Relaxed structures from a DFT study of a regular In-O bond near the interface of Al2O3 on cation-terminated In0.5Ga0.5As(001)

They can include metastable forms and reference structures, such as a clean host or a free molecule. Learned potentials proposed many of the starting structures, and made any amorphous part.

A reaction's end (Al58As48Ga28H4In28O99), relaxed in HSE06:
265
Lattice="11.849 0 0 0 11.7451 0 0.4268 0.5867 31.418" pbc="T T T"
In 6.519 5.632 0.033
In 0.501 0.095 0.083
Ga 9.09 3.121 0.077
O 7.879 10.584 0.124
Ga 2.672 3.298 0.237
In 11.423 6.607 0.278
In 6.151 0.05 0.459
Ga 8.976 9.268 0.842
Ga 2.935 9.164 0.857
As 4.403 4.728 1.523
As 7.659 1.805 1.66
As 10.269 4.699 1.654
As 1.697 1.669 1.837
As 1.554 7.469 1.827
As 7.542 7.461 1.757
As 10.564 10.768 1.88
As 4.451 10.623 2.016
In 0.067 3.225 3.123
In 5.949 3.269 3.083
Ga 9.044 0.369 3.222
Ga 3.122 6.084 3.185
Ga 8.909 6.072 3.245
In 6.025 8.964 3.297
In 0.103 9.118 3.319
Ga 3.034 0.35 3.4
As 1.706 4.642 4.635
As 7.66 10.548 4.629
As 4.491 1.806 4.721
As 10.337 1.842 4.714
As 7.54 4.634 4.696
As 4.359 7.591 4.732
As 10.324 7.577 4.677
As 1.703 10.552 4.793
In 6.068 0.26 6.133
In 0.123 6.138 6.118
Ga 8.987 9.085 6.135
In 11.915 0.32 6.165
Ga 3.065 3.229 6.16
Ga 8.949 3.237 6.184
In 6.002 6.144 6.172
Ga 3.053 9.086 6.226
As 7.615 1.744 7.648
As 1.694 1.766 7.627
As 4.414 4.686 7.647
As 10.353 4.701 7.613
As 1.672 7.612 7.647
As 7.603 7.643 7.615
As 4.452 10.569 7.625
As 10.338 10.56 7.618
Ga 3.066 0.286 9.076
Ga 8.988 0.278 9.102
In 6.022 3.226 9.11
In 11.937 3.228 9.094
Ga 3.055 6.156 9.098
Ga 8.993 6.181 9.066
In 6.02 9.104 9.11
In 11.922 9.096 9.099
As 7.626 4.733 10.549
As 1.678 10.576 10.542
As 4.43 1.742 10.557
As 10.362 1.747 10.57
As 1.667 4.72 10.558
As 4.429 7.614 10.564
As 10.346 7.614 10.575
As 7.619 10.563 10.576
In 6.058 0.32 12.043
Ga 3.048 3.234 11.964
Ga 9.006 3.267 11.998
Ga 3.017 9.072 11.982
Ga 8.967 9.072 12.032
In 11.957 0.284 12.058
In 6.069 6.211 12.062
In 11.949 6.173 12.076
As 4.424 4.692 13.418
As 4.42 10.524 13.388
As 7.659 1.838 13.477
As 1.668 1.85 13.475
As 10.37 4.682 13.543
As 1.668 7.666 13.549
As 10.342 10.52 13.48
As 7.651 7.648 13.599
Ga 3.058 0.279 14.745
Ga 9.042 0.33 14.886
In 6.036 3.316 14.923
Ga 3.058 6.104 14.896
In 5.973 9.166 14.984
In 11.942 3.251 15.085
Ga 9.039 6.13 15.058
In 11.805 9.019 15.055
As 4.477 1.67 16.231
As 1.59 10.713 16.214
As 7.499 10.861 16.311
As 4.448 7.501 16.35
As 10.416 1.631 16.494
As 7.674 4.603 16.52
As 1.732 4.761 16.484
As 10.378 7.5 16.697
Ga 2.927 9.099 17.44
Ga 8.728 9.165 17.528
O 4.655 10.33 17.458
Ga 3.043 3.002 17.632
H 4.18 11.159 17.617
In 6.376 6.462 17.783
In 0.443 0.496 18.028
Ga 8.988 2.953 17.988
In 6.175 0.824 18.099
O 1.553 8.025 18.205
In 0.492 6.238 18.324
H 5.118 10.082 18.346
O 7.331 8.193 18.364
O 1.649 2.134 18.593
O 7.945 1.647 18.922
O 4.364 3.32 18.941
H 9.763 3.867 18.979
O 2.689 10.134 19.172
O 8.7 10.157 19.184
O 3.397 6.001 19.526
O 4.488 0.653 19.566
Al 1.342 9.015 19.627
O 0.752 4.635 19.763
Al 4.609 4.827 19.802
O 6.091 5.825 19.784
Al 7.181 9.251 19.796
O 5.566 9.952 19.789
O 11.478 9.329 19.854
O 11.655 11.759 19.937
Al 1.184 2.969 20.077
Al 10.185 10.636 20.146
Al 4.022 10.776 20.212
O 11.81 6.963 20.483
Al 4.426 2.227 20.566
Al 8.065 1.492 20.753
O 11.505 2.5 20.828
O 6.323 2.204 20.876
Al 3.13 6.817 20.996
O 2.295 8.323 20.964
O 9.607 0.495 21.117
O 2.643 2.924 21.083
O 7.26 8.156 21.211
Al 0.493 5.518 21.251
O 4.798 4.003 21.378
Al 6.229 6.691 21.362
Al 11.023 8.342 21.355
O 8.612 3.102 21.505
O 9.614 9.557 21.458
Al 11.458 0.834 21.622
Al 6.743 3.676 21.908
O 3.209 10.622 21.857
O 7.383 11.917 21.897
Al 10.337 3.283 21.951
O 2.158 5.658 21.992
O 4.584 6.915 21.989
O 4.348 1.168 22.139
O 10.999 4.907 22.238
O 1.28 0.928 22.388
Al 3.102 4.077 22.434
O 6.964 5.42 22.358
O 9.925 7.383 22.483
Al 8.523 8.537 22.516
O 0.365 9.042 22.53
Al 2.18 9.24 22.491
Al 6.027 1.062 22.601
Al 9.021 11.46 22.795
Al 2.904 12.122 22.828
O 10.905 11.43 23.018
O 11.04 2.322 23.262
O 6.561 2.664 23.34
Al 10.316 6.021 23.498
O 1.634 3.742 23.603
O 2.907 8.086 23.643
O 4.186 4.747 23.692
O 8.566 9.949 23.683
Al 1.056 2.061 23.788
Al 3.831 6.549 23.795
O 7.626 7.669 23.85
Al 11.832 10.211 23.824
O 8.881 1.134 23.942
Al 7.325 5.963 24.04
O 1.803 10.306 24.093
O 8.989 5.16 24.245
O 2.837 1.294 24.356
O 6.212 12.182 24.367
O 11.782 6.35 24.451
Al 7.377 1.75 24.581
Al 1.212 5.096 24.73
O 5.286 6.79 24.754
Al 10.335 1.669 24.911
Al 8.193 8.926 25.108
Al 2.418 8.956 25.107
O 12.117 1.444 25.234
Al 5.057 4.686 25.25
O 6.824 4.777 25.242
O 11.044 9.544 25.243
O 2.658 5.921 25.254
O 6.371 9.534 25.407
O 9.497 7.554 25.562
Al 8.559 4.129 25.723
Al 11.422 7.758 25.716
O 10.261 3.347 25.802
Al 3.725 1.477 25.886
Al 5.413 8.146 25.904
Al 6.11 11.22 25.86
O 7.865 2.502 26.037
O 4.639 3.049 25.968
O 1.263 8.296 26.227
O 3.745 8.744 26.225
O 9.774 0.493 26.287
O 1.055 4.295 26.311
O 4.612 11.823 26.536
O 8.614 9.691 26.695
Al 10.307 10.498 26.698
Al 0.767 1.04 26.837
O 4.544 5.367 26.92
Al 2.637 5.098 27.02
O 2.419 1.482 27.119
Al 11.446 3.653 27.099
Al 9.391 6.645 27.065
O 11.154 6.555 27.063
O 6.583 7.468 27.096
O 12.12 11.17 27.065
O 6.978 12.045 27.214
O 8.723 5.045 27.258
Al 8.483 1.288 27.377
Al 2.623 8.084 27.606
Al 4.866 3.671 27.737
O 11.579 2.055 27.877
O 1.939 6.443 27.988
Al 7.649 8.836 28.036
Al 5.606 6.336 28.143
O 3.115 3.804 28.209
O 10.846 9.446 28.209
O 4.181 7.56 28.422
Al 5.442 12.121 28.353
O 4.929 2.099 28.467
O 8.734 2.677 28.524
O 6.26 4.625 28.49
Al 12.129 6.196 28.455
O 8.879 7.463 28.473
O 6.083 9.703 28.451
Al 0.395 10.396 28.61
Al 7.997 4.23 28.726
O 11.772 4.484 28.69
O 1.989 9.52 28.69
Al 3.101 1.95 28.754
O 9.267 12.073 28.842
O 3.739 11.899 29.136
Al 10.64 1.354 29.246
Al 5.215 8.563 29.434
Al 10.009 8.473 29.456
O 8.467 9.514 29.505
O 11.461 7.182 29.684
O 11.801 11.739 29.732
O 6.193 7.111 29.763
Al 3.053 10.474 29.759
Al 8.089 11.166 29.78
O 6.535 12.034 29.836
O 1.736 2.114 29.917
Al 0.654 3.518 30.02
O 8.316 4.751 30.445
O 10.9 2.659 30.555
O 4.201 9.38 30.586
H 4.146 3.239 30.687
O 1.5 4.626 31.07
O 10.454 8.791 31.182
O 2.175 10.782 31.248

A reaction's end (Al58As48Ga28H4In28O99), relaxed in HSE06:
265
Lattice="11.849 0 0 0 11.7451 0 0.4268 0.5867 31.418" pbc="T T T"
In 6.517 5.634 0.034
In 0.501 0.091 0.091
Ga 9.085 3.12 0.079
O 7.878 10.584 0.132
Ga 2.672 3.296 0.239
In 11.42 6.608 0.281
In 6.148 0.05 0.465
Ga 8.975 9.267 0.848
Ga 2.933 9.16 0.861
As 4.403 4.727 1.519
As 7.658 1.804 1.66
As 10.268 4.697 1.651
As 1.7 1.666 1.838
As 1.554 7.465 1.827
As 7.543 7.458 1.756
As 10.565 10.766 1.882
As 4.449 10.62 2.017
In 0.067 3.223 3.118
In 5.949 3.268 3.079
Ga 9.045 0.368 3.219
Ga 3.123 6.08 3.181
Ga 8.91 6.069 3.242
In 6.026 8.961 3.292
In 0.106 9.115 3.319
Ga 3.035 0.348 3.4
As 1.709 4.637 4.626
As 7.662 10.543 4.619
As 4.493 1.804 4.716
As 10.339 1.839 4.707
As 7.541 4.631 4.691
As 4.362 7.587 4.724
As 10.326 7.573 4.67
As 1.706 10.55 4.79
In 6.07 0.254 6.121
In 0.128 6.134 6.108
Ga 8.99 9.081 6.126
In 11.917 0.318 6.158
Ga 3.066 3.226 6.152
Ga 8.951 3.232 6.176
In 6.004 6.141 6.166
Ga 3.059 9.083 6.217
As 7.618 1.733 7.632
As 1.696 1.764 7.618
As 4.416 4.681 7.636
As 10.359 4.694 7.599
As 1.679 7.606 7.631
As 7.607 7.639 7.605
As 4.457 10.566 7.615
As 10.34 10.555 7.606
Ga 9.001 6.173 9.049
Ga 3.07 0.285 9.063
Ga 8.991 0.273 9.089
In 6.023 3.212 9.089
In 11.941 3.226 9.086
Ga 3.058 6.152 9.086
In 6.027 9.102 9.099
In 11.931 9.091 9.078
As 4.427 1.745 10.545
As 1.669 4.721 10.546
As 7.638 4.71 10.517
As 4.432 7.612 10.546
As 1.68 10.574 10.521
As 10.363 1.741 10.556
As 10.365 7.601 10.55
As 7.627 10.559 10.566
In 6.059 0.322 12.023
In 11.962 0.282 12.039
Ga 3.043 3.237 11.958
Ga 9.008 3.257 11.988
In 6.069 6.178 12.013
Ga 3.017 9.071 11.961
Ga 9 9.069 11.998
In 11.956 6.169 12.074
As 4.428 4.697 13.403
As 4.419 10.523 13.359
As 1.662 1.848 13.46
As 7.652 1.837 13.466
As 10.378 4.668 13.536
As 7.715 7.572 13.519
As 1.672 7.672 13.538
As 10.37 10.5 13.463
Ga 3.059 0.286 14.733
Ga 9.047 0.309 14.837
In 6.036 9.075 14.806
In 6.037 3.328 14.919
Ga 3.079 6.128 14.882
In 11.927 3.229 15.09
Ga 9.073 6.107 15.081
In 11.831 9.02 15.076
As 4.455 1.686 16.186
As 1.602 10.745 16.211
As 7.499 10.802 16.23
As 4.454 7.564 16.324
As 10.373 1.605 16.487
As 7.666 4.601 16.529
As 1.753 4.756 16.454
As 10.412 7.49 16.712
H 5.377 9.955 17.025
Ga 8.727 9.145 17.49
Ga 3.046 9.297 17.487
Ga 3.038 2.99 17.624
O 4.766 10.319 17.673
In 6.353 6.477 17.764
In 0.428 0.506 18.015
In 5.977 0.634 18.017
Ga 8.866 2.841 17.991
O 1.646 8.091 18.188
In 0.657 6.262 18.331
O 7.329 8.201 18.388
O 1.638 2.134 18.588
O 7.802 1.529 18.886
O 4.333 3.321 18.948
H 9.639 3.711 19.02
H 5.355 9.874 18.953
O 8.731 10.153 19.147
O 2.675 10.206 19.227
O 3.346 6.003 19.533
O 4.503 0.656 19.64
Al 1.362 9.036 19.623
O 0.748 4.625 19.762
Al 4.572 4.832 19.798
O 6.05 5.839 19.771
Al 7.323 9.202 19.855
O 11.496 9.331 19.859
O 5.604 9.884 19.944
O 11.649 11.762 19.932
Al 1.177 2.961 20.077
Al 10.196 10.63 20.138
Al 3.971 10.834 20.266
O 11.844 6.964 20.482
Al 4.423 2.245 20.588
Al 8.011 1.457 20.714
O 11.498 2.49 20.832
O 6.303 2.213 20.916
Al 3.109 6.82 21.013
O 2.308 8.345 20.97
O 9.578 0.474 21.101
O 2.626 2.916 21.096
Al 0.482 5.503 21.249
O 7.283 8.104 21.24
Al 11.033 8.329 21.345
O 4.771 4.019 21.379
Al 6.21 6.666 21.363
O 9.582 9.508 21.408
O 8.594 3.074 21.492
Al 11.449 0.825 21.616
Al 10.318 3.268 21.943
Al 6.764 3.665 21.925
O 3.208 10.633 21.903
O 7.353 11.903 21.901
O 2.142 5.657 22.004
O 4.571 6.909 21.994
O 4.329 1.189 22.178
O 10.981 4.895 22.229
O 1.264 0.922 22.405
Al 3.091 4.076 22.439
O 6.959 5.41 22.366
O 9.948 7.374 22.494
Al 8.542 8.509 22.537
O 0.356 9.043 22.532
Al 2.168 9.243 22.506
Al 6.014 1.076 22.615
Al 8.997 11.47 22.794
Al 2.89 12.135 22.862
O 10.884 11.414 22.994
O 11.019 2.32 23.269
O 6.56 2.671 23.366
Al 10.316 6.002 23.502
O 1.62 3.741 23.61
O 4.175 4.742 23.704
O 2.897 8.083 23.652
O 8.576 9.94 23.674
Al 1.031 2.066 23.794
Al 3.822 6.545 23.808
Al 11.816 10.21 23.824
O 7.634 7.663 23.868
O 8.868 1.127 23.952
Al 7.312 5.962 24.051
O 1.785 10.302 24.107
O 8.98 5.157 24.251
O 2.813 1.296 24.385
O 6.202 12.182 24.379
O 11.775 6.339 24.46
Al 7.369 1.746 24.6
Al 1.208 5.092 24.74
O 5.287 6.792 24.751
Al 10.318 1.674 24.924
Al 8.193 8.929 25.115
Al 2.407 8.952 25.116
O 12.099 1.441 25.24
O 11.034 9.546 25.247
Al 5.051 4.672 25.256
O 6.817 4.776 25.254
O 2.651 5.922 25.263
O 6.369 9.535 25.407
O 9.496 7.558 25.576
Al 8.552 4.13 25.733
Al 11.413 7.754 25.724
O 10.256 3.352 25.811
Al 3.716 1.474 25.904
Al 5.41 8.146 25.904
Al 6.102 11.219 25.87
O 7.865 2.502 26.048
O 4.635 3.041 25.98
O 1.254 8.292 26.236
O 3.739 8.739 26.228
O 9.764 0.494 26.296
O 1.053 4.29 26.32
O 4.604 11.818 26.548
O 8.608 9.696 26.701
Al 10.302 10.499 26.705
Al 0.76 1.039 26.842
O 4.539 5.363 26.922
Al 2.633 5.096 27.029
O 2.41 1.48 27.135
Al 11.442 3.654 27.109
O 11.149 6.547 27.069
Al 9.387 6.644 27.074
O 6.577 7.468 27.098
O 12.113 11.169 27.07
O 6.972 12.046 27.221
O 8.714 5.046 27.267
Al 8.476 1.29 27.392
Al 2.618 8.08 27.612
Al 4.86 3.669 27.747
O 11.572 2.053 27.883
O 1.935 6.44 27.996
Al 7.643 8.837 28.041
Al 5.601 6.336 28.145
O 3.111 3.803 28.219
O 10.84 9.445 28.213
O 4.176 7.557 28.427
Al 5.437 12.117 28.363
O 4.924 2.096 28.476
O 8.716 2.678 28.535
O 6.251 4.627 28.499
Al 12.124 6.193 28.462
O 8.873 7.465 28.479
O 6.075 9.704 28.45
Al 0.392 10.392 28.613
Al 7.988 4.232 28.735
O 11.768 4.482 28.7
O 1.985 9.518 28.693
Al 3.096 1.948 28.767
O 9.266 12.075 28.852
O 3.735 11.898 29.147
Al 10.645 1.347 29.256
Al 5.21 8.563 29.436
Al 10.004 8.474 29.461
O 8.46 9.515 29.509
O 11.456 7.183 29.688
O 11.802 11.733 29.737
O 6.192 7.114 29.763
Al 3.048 10.471 29.765
Al 8.088 11.168 29.789
O 6.532 12.031 29.842
O 1.73 2.111 29.925
Al 0.65 3.517 30.03
O 8.312 4.755 30.449
O 10.897 2.656 30.561
O 4.197 9.377 30.589
H 4.142 3.232 30.687
O 1.5 4.626 31.075
O 10.452 8.794 31.184
O 2.171 10.775 31.253
